First-principles data

With r²SCAN+D3(BJ), we obtain for a sheet of CdCl₂ [R-3m] (3 layers) an average electron effective mass of 0.40 m₀.

With TASK, we obtain for CrAsTe [P213] an average electron effective mass of 1.28 m₀.

With r2SCAN, we obtain for Rb2TiSb2 [Ibam] an average electron effective mass of 1.47 m₀.

With r²SCAN+SOC, we obtain for Al₃Ga₂As₄Sb [Imm2] (remark: doubtful) an average electron effective mass of 0.12 m₀.

With r²SCAN+D3(BJ), we obtain for ordered Al₀.₇₅In₀.₂₅Br₃ [C2] (remark: doubtful) an average electron effective mass of 1.06 m₀.

With HISS, we obtain for In₂HgCu₂S₅ [Cm] an average electron effective mass of 0.15 m₀.

Calculations on MoK₂OF₅ [I4mm] with LDA (remark: doubtful) yield an average electron effective mass of 7.67 m₀.

Calculations on ordered CdSe₀.₁₂₅Te₀.₈₇₅ [Pmm2] with PBEsol yield an average electron effective mass of 0.05 m₀.

Calculations on ordered HfSe₁.₂₅S₀.₇₅ [Pm] with r²SCAN+D3(BJ) yield an average electron effective mass of 0.44 m₀.

Calculations on WMoPbK₂O₈ [R3m] with r2SCAN (remark: doubtful) yield an average electron effective mass of 1.83 m₀.

With HISS, we obtain for a sheet of Ga₂Mg₂S₂Se₃ [P-3m1] (1 layer) an average electron effective mass of 0.16 m₀.

Calculations on NiBeMg₅O₈ [Immm] with AK13 yield an average electron effective mass of 1.40 m₀.